diamond cubic Si, nearest-neighbor Sn_Si–F_i pair, charge 0, spin 1/2, about Cs symmetry, nucleus: Sn with 1 F at 2.20 Å and 3 Si at 2.51 Å, part of the defect and with the most spin
functional: r²SCAN on HSE06 geometries
remark: this charge is never the stable one; probably depends on the cell's size; the isotropic part lacks core polarization
¹¹⁹Sn isotropic hyperfine parameter: -893 MHz
A_dip(¹¹⁹Sn) (A∥ = A_iso + 2A_dip): -142 MHz

rutile SnO2, V_O, charge +1, spin 1/2, about C2v symmetry, nucleus: Sn with 5 O at 2.01 to 2.06 Å, with the most spin, mean of 2 alike
functional: PBEsol on HSE06 geometries
remark: the isotropic part lacks core polarization
¹¹⁹Sn isotropic hyperfine parameter: -2396 MHz
A_dip(¹¹⁹Sn) (A∥ = A_iso + 2A_dip): -48.7 MHz

monoclinic HfO2, nearest-neighbor Sn_Hf–V_O pair, charge +1, spin 1/2, on the O site with 3 Hf at a mean 2.08 Å, about C1 symmetry, nucleus: Sn with 6 O at 2.07 to 2.33 Å, part of the defect and with the most spin
functional: PBEsol on HSE06 geometries
remark: this charge is never the stable one; the isotropic part lacks core polarization
¹¹⁹Sn isotropic hyperfine parameter: -11082 MHz
A_dip(¹¹⁹Sn) (A∥ = A_iso + 2A_dip): -140 MHz

InGaZnO4 in P2/m, #10, nearest-neighbor Sn_Ga–V_Ga pair, Ga and Zn ordered in rows, charge -1, spin 1/2, about C1 symmetry, nucleus: Sn with 5 O at 1.94 to 2.06 Å, part of the defect, 4.01 Å from the atom with the most spin
functional: hybrid DFT (HSE06)
remark: this charge is never the stable one; the isotropic part lacks core polarization
¹¹⁹Sn isotropic hyperfine parameter: 3.77 MHz
A_dip(¹¹⁹Sn) (A∥ = A_iso + 2A_dip): 0.37 MHz

baddeleyite (ZrO2), Sn_Zr, charge +1, spin 1/2, about C1 symmetry, nucleus: Sn with 7 O at 2.03 to 2.41 Å, part of the defect, 2.17 Å from the atom with the most spin
functional: DD-PBE0 on HSE06 geometries
remark: the isotropic part lacks core polarization
¹¹⁹Sn isotropic hyperfine parameter: 137 MHz
A_dip(¹¹⁹Sn) (A∥ = A_iso + 2A_dip): 5.15 MHz

anatase TiO2, Sn_Ti, charge +1, spin 1/2, about C2v symmetry, nucleus: Sn with 6 O at 2.00 to 2.19 Å, part of the defect, 2.19 Å from the atom with the most spin
functional: DD-PBE0 on HSE06 geometries
remark: the isotropic part lacks core polarization
¹¹⁹Sn isotropic hyperfine parameter: 129 MHz
A_dip(¹¹⁹Sn) (A∥ = A_iso + 2A_dip): 4.69 MHz

wurtzite GaN in P63mc, Sn on Ga's site next to a vacancy of Ga, charge -1, spin 1/2, about C1 symmetry, nucleus: Sn with 4 N at 1.96 to 2.11 Å, part of the defect, 4.63 Å from the atom with the most spin
functional: hybrid DFT (HSE06)
remark: the isotropic part lacks core polarization
¹¹⁹Sn isotropic hyperfine parameter: 7.95 MHz
A_dip(¹¹⁹Sn) (A∥ = A_iso + 2A_dip): -0.38 MHz

quartz (SiO2) in P3_221, #154, nearest-neighbor C_O–Sn_Si pair, charge -1, spin 1/2, about C1 symmetry, nucleus: Sn with 3 O at 1.96 Å and 1 C at 2.02 Å, part of the defect, 2.02 Å from the atom with the most spin
functional: DD-PBE0 on HSE06 geometries
remark: the isotropic part lacks core polarization
¹¹⁹Sn isotropic hyperfine parameter: 723 MHz
A_dip(¹¹⁹Sn) (A∥ = A_iso + 2A_dip): -32.5 MHz